[GGA-PBEsol] HfMoN2 (P-3m1), +2% biaxial strain in the (0001) plane: mean density of states in a window of roughly ±0.2 eV centred on EF = 0.311 states/eV per atom, Fermi-surface average of vF = 3.769 10⁵ m/s
[GGA-PBE] TiCoNiSi6 (P3m1), +2% strain applied along the [11-20] axis: mean density of states in a window of roughly ±0.2 eV centred on EF = 0.268 states/eV per atom, elastic strain energy = 2.344 meV/atom, uniaxial normal stress (compression negative) = 2.994 GPa